Simulation summary

At the PBEsol level, the BaNiGe(100) surface (space group #62) (11.7-Å-thick slab) shows an E$_{vac}$ − E$_{F}$ of 2.68 eV.
At the r2SCAN+rVV10 level, Ti-site Mo in TiRu$_{3}$RhAl$_{3}$ (space group #99) (on 1 of 4 sublattice sites) shows a DOS within ~0.4 eV of E$_{F}$ of 0.516 states/eV per atom.